Simulation summary

Crystal	Symmetry	Case	Method	Result
Ca2Au4SO7	C2	far pair	HSE06	calculated largest gap near EF 2.858 eV; calculated energy gap between occupied and unoccupied states 2.858 eV; pair interaction energy (negative = attractive) 0.026 eV
Pt4AuCu	P4/mmm	(110) surface, 3.9 Å film	HSE06	calculated E_gap 0.0 eV